{"formula": "splitting of adsorbed C2 into 2 adsorbed carbon atoms on the (10-11) surface of ruthenium", "xc": "optB88-vdW//rev-vdW-DF2", "remark": "not checked against measurements", "energy change of the surface reaction, each species adsorbed on its own [eV]": -1.46}
{"formula": "loss of one H atom from adsorbed PH3 to the surface, forming PH2* and H*, on Al-terminated CuAl2(001) (θ phase)", "xc": "r²SCAN+rVV10//rev-vdW-DF2", "remark": "not checked against measurements", "energy change of the surface reaction, each species adsorbed on its own [eV]": -0.42}
{"formula": "SiO2(101) (α-cristobalite, 4.9 Si-H/nm²)", "case": "reaction Si-H* + BuSH → Si-SBu* + H2 (BuSH = butanethiol), 1.63 nm² periodic slab model", "xc": "r²SCAN+rVV10", "remark": "not checked against measurements", "adsorbed-product state energy with respect to the isolated reactants [eV]": -0.78, "reaction energy between isolated reactants and isolated products [eV]": -0.76, "energy required to desorb the gaseous product [eV]": 0.02}
{"formula": "amorphous Al2O3 with 7.2 OH per 100 Å² of surface", "case": "reaction C4H12NOSi* + H2 → C4H13NOSi + H* at a full inhibitor layer of bis(dimethylamino)dimethylsilane (bound by SiMe2(NMe2)2 + H* → SiC4H12N* + C2H7N; 1.8 per nm²), 1.11 nm² periodic slab model", "xc": "HSE06-D3(BJ)//r²SCAN+rVV10", "remark": "r2SCAN+rVV10 missed its lab check on layers' densities and losses; one patch of a glass that a learned potential made; the slab has a lower form", "adsorbed-product state energy with respect to the isolated reactants [eV]": 1.68, "reaction energy between isolated reactants and isolated products [eV]": 2.31, "energy required to desorb the gaseous product [eV]": 0.64}
{"formula": "H loss from cyclic CCHCHCHCHCH* to cyclic CCCHCHCHCH* and adsorbed H on Si-terminated Mo3Si(110)", "xc": "optB88-vdW//rev-vdW-DF2", "remark": "not checked against measurements", "energy change of the surface reaction, each species adsorbed on its own [eV]": 0.41}
{"formula": "reaction Rh(MeCp)* + O* → Rh(cyclo[C(CH2)CHCHCHCH])* + OH* on Rh(111)", "xc": "optB88-vdW//rev-vdW-DF2", "remark": "this method puts whole depositions too far uphill", "energy change of the surface reaction, each species adsorbed on its own [eV]": 0.18}
{"formula": "clean (110) facet of W", "case": "reaction Hf(OtBu)4 → C16H35HfO4* + H* (by C-H scission; Hf(OtBu)4 = tetrakis(tert-butoxo)hafnium) at a full inhibitor layer of ethanol (bound by EtOH → C2H5O* + ½ H2; 6.7 per nm²), less one molecule per cell,, 1.48 nm² periodic slab model", "xc": "r²SCAN+rVV10", "remark": "not checked against measurements; the inhibitors move aside, over an unknown barrier; the reference layer relaxed to a lower form", "adsorbed-product state energy with respect to the isolated reactants [eV]": 0.24}
{"formula": "loss of one H from BHOC(CH3)(CHC(CH3)(O))* to form BOC(CH3)(CHC(CH3)(O))* and H* on nickel (111)", "xc": "r²SCAN+rVV10//rev-vdW-DF2", "remark": "not checked against measurements", "energy change of the surface reaction, each species adsorbed on its own [eV]": -0.03}
{"formula": "surface reaction MoF3_ads → MoF2_ads + F_ads on single-crystal Mo(111)", "xc": "optB88-vdW//rev-vdW-DF2", "remark": "this method puts whole depositions too far uphill", "energy change of the surface reaction, each species adsorbed on its own [eV]": -0.01}
{"formula": "the reaction SiF3CH3* → SiF2CH3* + F* on Si-terminated NbSi2(10-12)", "xc": "rev-vdW-DF2", "remark": "not checked against measurements", "energy change of the surface reaction, each species adsorbed on its own [eV]": -0.05}
{"formula": "*AlCl2F → *AlCl2 + *F on the Al/Ir-terminated IrAl(110) facet", "xc": "RPBE//rev-vdW-DF2", "remark": "this method puts whole depositions too far uphill", "energy change of the surface reaction, each species adsorbed on its own [eV]": 0.59}
{"formula": "cyclo[CH(SiI3)CHCHCHCH](ads) → Cp(ads) + SiI3(ads) on the mixed Ru/Si-terminated (110) surface of CsCl-structured RuSi", "xc": "RPBE//rev-vdW-DF2", "remark": "not checked against measurements", "energy change of the surface reaction, each species adsorbed on its own [eV]": -0.90}